Simulation summary

crystal	symmetry	system	functional	remark	IP [eV]
MgAs₂	-	thin (001)-oriented layer, about 8 Å thick, with P for the outermost As	HISS	-	5.09
Ba2CdSb2	Cmc21	(100) surface, 7.3 Å film	r2SCAN	-	3.62
K2NaCrH6	Fm-3m	(110) surface, 11.4 Å film	r2SCAN	-	4.63
WO2F2	-	sheet	r2SCAN	doubtful	9.44